With r2SCAN+D3(BJ)-ATM, we obtain for a neutral Al vacancy (next to 4 Sb) in Ga2Al4AsSb5 (space group C2) (36-atom cell, from the pure elements) (remark: doubtful: it includes the strain energy of another functional's geometry) a defect formation energy of 2.89 eV. Calculations on ReNaF6 (space group Fm-3m, no. 225) with DFT (PBEsol) yield a volume of 18.3 Å³/atom. Calculations on AlAuMgCa (space group C2/m, no. 12) with optPBE-vdW yield a density of states within about 0.2 eV of the Fermi level of 0.457 states/eV per atom. Calculations on a (11-20)-oriented surface of IrNaRb2Cl6 (space group P-3m1, no. 164) (14.0 Å film) with rVV10 (remark: doubtful: it includes the strain energy of another functional's geometry) yield a surface energy of 0.24 J/m2. Calculations on a Pb dopant on a Sn site (next to 6 Nb and 6 Sn) in TiNbCSn (space group P-6m2, no. 187) (1 in 8) with PET-MAD-S 1.6 (machine-learned potential) yield a substitution energy of 0.62 eV. Calculations on Pt3SnS8 (space group P-3m1, no. 164) with r2SCAN+D3(BJ)-ATM+SOC yield an energy of formation of -0.55 eV/atom. Calculations on an Al dopant on a Ge site in TiGeO4 (space group Cmmm, no. 65) (1 in 4) with HSE06 hybrid DFT (remark: doubtful: it includes the strain energy of another functional's geometry) yield a substitution energy of -1.03 eV. With DFT-LDA, we obtain for a neutral Y vacancy (20-fold site) in Y3Zn2Al7 (space group R-3m) (48-atom cell, from the pure elements) (remark: doubtful: it includes the strain energy of another functional's geometry) a defect formation energy of 2.91 eV. With HSE06@PBE, we obtain for Al6PAs5 (space group Cm, no. 8) a calculated widest gap near the Fermi level of 2.169 eV and a calculated gap between filled and empty levels of 2.169 eV. Calculations on Ti substituting for V in VPt3 (space group Pm-3m) (1 in 8) with r2SCAN meta-GGA yield a density of states within about 0.4 eV of the Fermi level of 0.805 states/eV per atom, a spin polarisation near the Fermi level of 61.31 %, a net spin moment of the cell of 9.449 μB and a largest spin moment on one atom of 1.724 μB. Calculations on a neutral Pd-on-Ni antisite in Ni2PdWGe2 (space group P4mm, no. 99) (24-atom cell, from the pure elements) with DFT (PBEsol) yield a defect formation energy of 0.36 eV. With DFT-LDA, we obtain for an As dopant on a Se site (site 2 of 3) in MoTiSe3Te (space group P3m1, no. 156) (1 in 12) a density of states within about 0.4 eV of the Fermi level of 0.504 states/eV per atom. With DFT (PBEsol), we obtain for a (001)-oriented surface of SnTi2 (space group I4/mmm, no. 139) (18.0 Å film) a work function of 3.66 eV. With DFT-LDA, we obtain for the neutral N vacancy in Al4CN2O (space group I-42m, no. 121) (40-atom cell, from the pure elements) (remark: doubtful: it includes the strain energy of another functional's geometry) a defect formation energy of 5.99 eV. With GLLB-SC, we obtain for Pb2Sn6Se5S3 (space group Cm) a mean electron mass of 0.21 m_e. With r2SCAN meta-GGA, we obtain for GaAu2Mg3Ca2 (space group Cm, no. 8) a shortest distance between two atoms of 2.714 Å. With DFT (PBEsol), we obtain for a neutral Te vacancy (next to 1 Hf and 2 Ti) in a sheet of Hf2TiSe4Te2 (27-atom cell) (remark: doubtful) a work function of 4.92 eV. In the lab, undoped MgGeP2 (sphalerite, F-43m) shows a band gap of 2.0 eV. With HSE06 hybrid DFT, we obtain for a Bi dopant on a P site in chalcopyrite magnesium germanium phosphide (1 in 20) a calculated widest gap near the Fermi level of 1.884 eV and a calculated gap between filled and empty levels of 1.884 eV. Calculations on a (010)-oriented surface of Ti5C4O (space group Immm, no. 71) (8.5 Å film) with BEEF-vdW yield a density of states within about 0.2 eV of the Fermi level of 0.229 states/eV per atom. Calculations on a neutral Mg-on-Ga antisite (site 2 of 2) in GaMg2 (space group P31m, no. 157) (54-atom cell) with rVV10 (remark: doubtful: the cells may differ in a second way, such as a distortion that only some of them made, so their differences needn't come from the stated change) yield a density of states within about 0.4 eV of the Fermi level of 0.354 states/eV per atom. With WC, we obtain for a (11-20)-oriented surface of Zn3La2Mg3 (space group R3m, no. 160) (12.5 Å film) (remark: doubtful: it includes the strain energy of another functional's geometry) a surface energy of 1.17 J/m2. Calculations on Mg2Cd6TeSSe6 (space group P1) with MACE-MPA-0 (machine-learned potential) yield a transverse speed of sound in a polycrystal of 1.739 km/s and an elastic Debye temperature of 187.6 K. Calculations on a Sc dopant on a Sr site in SrWO4 (strontium tungstate) (space group C2/c, no. 15) (1 in 4) with HSE06 hybrid DFT yield a calculated widest gap near the Fermi level of 3.610 eV, a calculated gap between filled and empty levels of 0.999 eV, a net spin moment of the cell of 1 μB and a largest spin moment on one atom of 0.683 μB. With SG4, we obtain for a (100)-oriented surface of Nb5Ti (space group Cmmm, no. 65) (9.2 Å film) (remark: doubtful: it includes the strain energy of another functional's geometry) a surface energy of 2.29 J/m2.